Computed values

r2SCAN predicts that an O atom (bonded to 1 In, 1 Ga and 1 Zn; 2.89 Å from the defect) at interstitial H (charge -1; as H on metal; nearest metals Ga at 1.7 Å, Zn at 1.8 Å, Ga at 3.1 Å, In at 3.4 Å and In at 3.5 Å) in amorphous InGaZnO4 of low density (4.75 g/cm³) (remark: not checked against measurements; a learned potential made the glass; usually not the lowest form at this charge; without the cell's charged background, about 0.2 eV higher per unit of positive charge; with the core hole its sign may differ) has an initial-state O 1s binding-energy shift (relative to its element's mean in the defect-free film) of -0.25 eV and an initial-state O 1s binding-energy shift (relative to the same atom without the defect) of -0.44 eV.
r2SCAN gives an O atom (bonded to 2 In and 1 Ga; 2.63 Å from the defect) at an O vacancy (charge 0; the missing O was bonded to 1 In and 2 Ga; nearest metals Ga at 1.6 Å, In at 2.2 Å, Ga at 3.1 Å, Ga at 3.7 Å and In at 3.8 Å) in amorphous In-Ga oxide (In:Ga = 1:1) (remark: not checked against measurements; a learned potential made the glass; with the core hole its sign may differ) an initial-state O 1s binding-energy shift (relative to its element's mean in the defect-free film) of 0.09 eV and an initial-state O 1s binding-energy shift (relative to the same atom without the defect) of 0.08 eV.
r2SCAN predicts that an O atom (bonded to 2 In and 1 Ga; 3.43 Å from the defect) at an O vacancy (charge +2; the missing O was bonded to 2 In and 1 Ga; nearest metals In at 2.1 Å, In at 2.2 Å, Ga at 2.2 Å, In at 3.2 Å and In at 3.9 Å) in In-Ga-Zn oxide (amorphous, 4:1:1 metal atomic ratio) (remark: not checked against measurements; a learned potential made the glass; without the cell's charged background, about 0.2 eV higher per unit of positive charge; with the core hole its sign may differ) has an initial-state O 1s binding-energy shift (relative to its element's mean in the defect-free film) of -0.27 eV and an initial-state O 1s binding-energy shift (relative to the same atom without the defect) of 0.06 eV.
r2SCAN gives an O atom (bonded to 1 In and 3 Zn; 3.55 Å from the defect) at interstitial H (charge -1; as a hydroxyl; nearest metals Ga at 2.4 Å, Zn at 2.5 Å, Zn at 2.5 Å, In at 2.5 Å and Zn at 2.6 Å) in In-Ga-Zn oxide (amorphous, 2:1:3 metal atomic ratio) (remark: not checked against measurements; a learned potential made the glass; it may ionize in a larger cell; metals trap two of the electrons, and in HSE06 such forms are almost never as stable as charge +1; includes a lasting rearrangement of the glass; without the cell's charged background, about 0.2 eV higher per unit of positive charge; with the core hole its sign may differ) an initial-state O 1s binding-energy shift (relative to its element's mean in the defect-free film) of -0.12 eV and an initial-state O 1s binding-energy shift (relative to the same atom without the defect) of 0.16 eV.
r2SCAN gives an O atom (bonded to 2 In and 2 Ga; 3.10 Å from the defect) at an O vacancy (charge +2; the missing O was bonded to 2 In and 1 Ga; nearest metals Ga at 2.1 Å, In at 2.4 Å, In at 2.7 Å, Ga at 3.0 Å and Ga at 3.4 Å) in amorphous InGaO_x (In/Ga = 1/2) (remark: not checked against measurements; a learned potential made the glass; without the cell's charged background, about 0.2 eV higher per unit of positive charge; with the core hole its sign may differ) an initial-state O 1s binding-energy shift (relative to its element's mean in the defect-free film) of 0.44 eV and an initial-state O 1s binding-energy shift (relative to the same atom without the defect) of -0.04 eV.
r2SCAN gives an O atom (bonded to 2 In and 2 Ga; 3.96 Å from the defect) at interstitial H (charge -1; as a hydroxyl; nearest metals Ga at 2.4 Å, In at 2.5 Å, Ga at 2.8 Å, Ga at 2.9 Å and In at 3.0 Å) in In-Ga-Zn oxide (amorphous, 1:2:1 metal atomic ratio) (remark: not checked against measurements; a learned potential made the glass; it may ionize in a larger cell; metals trap two of the electrons, and in HSE06 such forms are almost never as stable as charge +1; includes a lasting rearrangement of the glass; without the cell's charged background, about 0.2 eV higher per unit of positive charge; with the core hole its sign may differ) an initial-state O 1s binding-energy shift (relative to its element's mean in the defect-free film) of -0.40 eV and an initial-state O 1s binding-energy shift (relative to the same atom without the defect) of -0.04 eV.
r2SCAN predicts that an O atom (bonded to 1 Ga and 2 Zn; 1.93 Å from the defect) at interstitial H (charge -1; as a hydroxyl; nearest metals Ga at 2.3 Å, Zn at 2.5 Å, Zn at 2.8 Å, Zn at 2.9 Å and Zn at 3.0 Å) in amorphous GaZnO_x (Ga/Zn = 1/1) (remark: not checked against measurements; a learned potential made the glass; metals trap two of the electrons, and in HSE06 such forms are almost never as stable as charge +1; includes a lasting rearrangement of the glass; without the cell's charged background, about 0.2 eV higher per unit of positive charge; with the core hole its sign may differ) has an initial-state O 1s binding-energy shift (relative to its element's mean in the defect-free film) of -0.03 eV and an initial-state O 1s binding-energy shift (relative to the same atom without the defect) of 0.30 eV.
r2SCAN gives an O atom (bonded to 4 In; 3.62 Å from the defect) at an O vacancy (charge +2; the missing O was bonded to 3 In and 1 Ga; nearest metals In at 2.2 Å, Ga at 2.3 Å, In at 2.3 Å, In at 2.8 Å and Ga at 3.1 Å) in amorphous In-Ga oxide (In:Ga = 3:1) (remark: not checked against measurements; a learned potential made the glass; without the cell's charged background, about 0.2 eV higher per unit of positive charge; with the core hole its sign may differ) an initial-state O 1s binding-energy shift (relative to its element's mean in the defect-free film) of 0.49 eV and an initial-state O 1s binding-energy shift (relative to the same atom without the defect) of 0.14 eV.
r2SCAN predicts that an O atom (bonded to 2 In and 1 Ga; 2.86 Å from the defect) at an O vacancy (charge 0; the missing O was bonded to 2 In, 1 Ga and 1 Zn; nearest metals Ga at 1.7 Å, In at 2.0 Å, In at 2.2 Å, Zn at 2.2 Å and Zn at 3.1 Å) in In-Ga-Zn oxide (amorphous, 2:1:1 metal atomic ratio) (remark: not checked against measurements; a learned potential made the glass; it may ionize in a larger cell; with the core hole its sign may differ) has an initial-state O 1s binding-energy shift (relative to its element's mean in the defect-free film) of -0.59 eV and an initial-state O 1s binding-energy shift (relative to the same atom without the defect) of 0.19 eV.
r2SCAN predicts that an O atom (bonded to 2 In, 1 Ga and 1 Zn; 3.55 Å from the defect) at interstitial H (charge +1; as a hydroxyl; nearest metals Zn at 2.4 Å, In at 2.5 Å, Zn at 2.6 Å, In at 2.7 Å and Ga at 3.0 Å) in amorphous In-Ga-Zn oxide (In:Ga:Zn = 4:2:3) (remark: not checked against measurements; a learned potential made the glass; without the cell's charged background, about 0.2 eV higher per unit of positive charge; with the core hole its sign may differ) has an initial-state O 1s binding-energy shift (relative to its element's mean in the defect-free film) of 0.09 eV and an initial-state O 1s binding-energy shift (relative to the same atom without the defect) of 0.04 eV.
r2SCAN gives an O atom (bonded to 1 In and 2 Ga; 3.19 Å from the defect) at an O vacancy (charge +2; the missing O was bonded to 2 In and 1 Ga; nearest metals In at 2.0 Å, In at 2.4 Å, Ga at 2.6 Å, Ga at 3.0 Å and Ga at 3.4 Å) in In-Ga-Zn oxide (amorphous, 3:2:1 metal atomic ratio) (remark: not checked against measurements; a learned potential made the glass; without the cell's charged background, about 0.2 eV higher per unit of positive charge; with the core hole its sign may differ) an initial-state O 1s binding-energy shift (relative to its element's mean in the defect-free film) of 0.70 eV and an initial-state O 1s binding-energy shift (relative to the same atom without the defect) of -0.06 eV.
r2SCAN predicts that an O atom (bonded to 2 In, 1 Ga and 1 Zn; 3.12 Å from the defect) at interstitial H (charge +1; as a hydroxyl; nearest metals In at 2.5 Å, Ga at 2.7 Å, In at 2.7 Å, In at 2.9 Å and Ga at 2.9 Å) in amorphous In-Ga-Zn oxide (In:Ga:Zn = 2:1:2) (remark: not checked against measurements; a learned potential made the glass; without the cell's charged background, about 0.2 eV higher per unit of positive charge; with the core hole its sign may differ) has an initial-state O 1s binding-energy shift (relative to its element's mean in the defect-free film) of 0.68 eV and an initial-state O 1s binding-energy shift (relative to the same atom without the defect) of 0.32 eV.
r2SCAN predicts that an O atom (bonded to 2 In and 2 Zn; 2.74 Å from the defect) at an O vacancy holding one H (charge -1; as H on metal; the missing O was bonded to 2 In and 1 Zn; nearest metals In at 1.6 Å, In at 1.8 Å, Zn at 2.3 Å, In at 3.2 Å and In at 3.3 Å) in amorphous InZnO_x (In/Zn = 1/1) (remark: not checked against measurements; a learned potential made the glass; the structure isn't a minimum in HSE06; it may ionize in a larger cell; metals trap two of the electrons, and in HSE06 such forms are almost never as stable as charge +1; without the cell's charged background, about 0.2 eV higher per unit of positive charge; with the core hole its sign may differ) has an initial-state O 1s binding-energy shift (relative to its element's mean in the defect-free film) of 0.08 eV and an initial-state O 1s binding-energy shift (relative to the same atom without the defect) of 0.14 eV.
r2SCAN predicts that an O atom (bonded to 1 In and 3 Zn; 2.95 Å from the defect) at interstitial H (charge +1; as a hydroxyl; nearest metals Zn at 2.6 Å, In at 2.8 Å, Zn at 2.8 Å, In at 2.9 Å and Ga at 3.0 Å) in amorphous In-Ga-Zn oxide (In:Ga:Zn = 5:1:3) (remark: not checked against measurements; a learned potential made the glass; includes a lasting rearrangement of the glass; without the cell's charged background, about 0.2 eV higher per unit of positive charge; with the core hole its sign may differ) has an initial-state O 1s binding-energy shift (relative to its element's mean in the defect-free film) of 0.43 eV and an initial-state O 1s binding-energy shift (relative to the same atom without the defect) of 0.59 eV.
r2SCAN gives an O atom (bonded to 1 In and 3 Zn; 3.13 Å from the defect) at interstitial H (charge +1; as a hydroxyl; nearest metals Zn at 2.6 Å, In at 2.6 Å, In at 2.8 Å, Zn at 2.8 Å and Ga at 3.0 Å) in In-Ga-Zn oxide (amorphous, 1:1:2 metal atomic ratio) (remark: not checked against measurements; a learned potential made the glass; without the cell's charged background, about 0.2 eV higher per unit of positive charge; with the core hole its sign may differ) an initial-state O 1s binding-energy shift (relative to its element's mean in the defect-free film) of -0.02 eV and an initial-state O 1s binding-energy shift (relative to the same atom without the defect) of 0.15 eV.
r2SCAN gives an O atom (bonded to 2 In and 1 Ga; to 3 In and 1 Ga without the defect; 2.74 Å from the defect) at interstitial H (charge -1; as H on metal; nearest metals Zn at 1.9 Å, In at 1.9 Å, Ga at 2.6 Å, In at 2.8 Å and Zn at 2.8 Å) in amorphous In-Ga-Zn oxide (In:Ga:Zn = 1:3:2) (remark: not checked against measurements; a learned potential made the glass; usually not the lowest form at this charge; includes a lasting rearrangement of the glass; without the cell's charged background, about 0.2 eV higher per unit of positive charge; with the core hole its sign may differ) an initial-state O 1s binding-energy shift (relative to its element's mean in the defect-free film) of 0.17 eV and an initial-state O 1s binding-energy shift (relative to the same atom without the defect) of 0.13 eV.